Computed values

[r2SCAN with independent particles and G0W0's gap, at long wavelengths] NaScGeS4 (Pnma), gap: G0W0, wavelength: 589, thickness: 500: static refractive index in the independent-particle approximation = 2.27, static birefringence Δn (IPA) = 0.083